At the r²SCAN level, the 13 O atoms (those within 4 Å of the defect) at an O vacancy (charge +2; the missing O was bonded to 1 Ga and 2 Zn; nearest metals Ga at 2.0 Å, Ga at 3.0 Å, Zn at 3.0 Å, Zn at 3.0 Å and Ga at 3.1 Å) in amorphous phase of InGaZnO<sub>4</sub> (270 K/ps quench) (remark: not checked against measurements; a learned potential made the glass; includes a lasting rearrangement of the glass; without the cell's charged background, about 0.2 eV higher per unit of positive charge) shows an average initial-state O 1s core-level binding energy shift relative to the same atoms in the defect-free structure of 0.20 eV.
At the r²SCAN level, the 12 non-hydroxyl O atoms (those within 4 Å of the defect) at interstitial H (charge -1; as a hydroxyl; nearest metals Zn at 2.5 Å, Zn at 2.6 Å, Ga at 2.7 Å, In at 2.8 Å and Ga at 3.0 Å) in non-crystalline In–Ga–Zn oxide with [In]:[Ga]:[Zn] = 2:1:1 (remark: not checked against measurements; a learned potential made the glass; the structure isn't a minimum in HSE06; metals trap two of the electrons, and in HSE06 such forms are almost never as stable as charge +1; includes a lasting rearrangement of the glass; without the cell's charged background, about 0.2 eV higher per unit of positive charge) shows an average initial-state O 1s core-level binding energy shift relative to the same atoms in the defect-free structure of 0.00 eV.
According to r²SCAN, the 12 non-hydroxyl O atoms (those within 4 Å of the defect) at interstitial H (charge -1; as a hydroxyl; nearest metals Zn at 2.5 Å, In at 2.8 Å, In at 2.8 Å, Ga at 3.0 Å and Ga at 3.1 Å) in non-crystalline In–Ga–Zn oxide with [In]:[Ga]:[Zn] = 4:1:1 (remark: not checked against measurements; a learned potential made the glass; it may ionize in a larger cell; metals trap two of the electrons, and in HSE06 such forms are almost never as stable as charge +1; without the cell's charged background, about 0.2 eV higher per unit of positive charge) has an average initial-state O 1s core-level binding energy shift relative to the same atoms in the defect-free structure of 0.01 eV.
At the r²SCAN level, the 12 O atoms (those within 4 Å of the defect) at an O vacancy holding one H (charge -1; as H on metal; the missing O was bonded to 1 In and 3 Ga; nearest metals Ga at 1.8 Å, Ga at 2.2 Å, In at 2.2 Å, Ga at 2.4 Å and Ga at 3.0 Å) in non-crystalline In–Ga–Zn oxide with [In]:[Ga]:[Zn] = 1:3:2 (remark: not checked against measurements; a learned potential made the glass; metals trap two of the electrons, and in HSE06 such forms are almost never as stable as charge +1; includes a lasting rearrangement of the glass; without the cell's charged background, about 0.2 eV higher per unit of positive charge) shows an average initial-state O 1s core-level binding energy shift relative to the same atoms in the defect-free structure of -0.12 eV.
At the r²SCAN level, the 13 O atoms (those within 4 Å of the defect) at interstitial H (charge -1; as H on metal; nearest metals In at 1.8 Å, Ga at 1.8 Å, In at 3.1 Å, Ga at 3.1 Å and In at 3.4 Å) in non-crystalline In–Ga–Zn oxide with [In]:[Ga]:[Zn] = 3:1:1 (remark: not checked against measurements; a learned potential made the glass; usually not the lowest form at this charge; without the cell's charged background, about 0.2 eV higher per unit of positive charge) shows an average initial-state O 1s core-level binding energy shift relative to the same atoms in the defect-free structure of -0.27 eV.
At the r²SCAN level, the 14 O atoms (those within 4 Å of the defect) at an O vacancy (charge +2; the missing O was bonded to 3 In and 1 Ga; nearest metals In at 2.0 Å, In at 2.4 Å, In at 2.7 Å, Ga at 2.9 Å and In at 3.2 Å) in non-crystalline In–Ga–Zn oxide with [In]:[Ga]:[Zn] = 4:2:3 (remark: not checked against measurements; a learned potential made the glass; without the cell's charged background, about 0.2 eV higher per unit of positive charge) shows an average initial-state O 1s core-level binding energy shift relative to the same atoms in the defect-free structure of 0.09 eV.
At the r²SCAN level, the 11 non-hydroxyl O atoms (those within 4 Å of the defect) at interstitial H (charge +1; as a hydroxyl; nearest metals Zn at 2.3 Å, Zn at 2.3 Å, Zn at 2.5 Å, Zn at 2.5 Å and In at 2.6 Å) in amorphous In-Zn oxide (In:Zn = 1:3) (remark: not checked against measurements; a learned potential made the glass; without the cell's charged background, about 0.2 eV higher per unit of positive charge) shows an average initial-state O 1s core-level binding energy shift relative to the same atoms in the defect-free structure of 0.11 eV.
According to r²SCAN, the 90 O atoms in non-crystalline In–Ga–Zn oxide with [In]:[Ga]:[Zn] = 1:1:2 (undefected host, quenched structure no. 2) (remark: not checked against measurements; a learned potential made the glass) has a mean initial-state O 1s core-level shift (CLS) of the 12 sites with 2 In and 2 Zn nearest neighbours, relative to the mean binding energy of all O sites of -0.08 eV, a mean initial-state O 1s core-level shift (CLS) of the 3 sites with 3 In and 1 Zn nearest neighbours, relative to the mean binding energy of all O sites of 0.12 eV, a mean initial-state O 1s core-level shift (CLS) of the 5 sites with 1 In and 2 Ga nearest neighbours, relative to the mean binding energy of all O sites of 0.24 eV, an initial-state O 1s core-level shift (CLS) averaged over the 7 sites bonded to 1 In, 1 Ga and 1 Zn and referenced to the mean binding energy of all O sites of -0.33 eV, an initial-state O 1s core-level shift (CLS) averaged over the 13 sites bonded to 1 In, 1 Ga and 2 Zn and referenced to the mean binding energy of all O sites of 0.03 eV and a mean initial-state O 1s core-level shift (CLS) of the 7 sites with 1 In and 3 Zn nearest neighbours, relative to the mean binding energy of all O sites of -0.01 eV.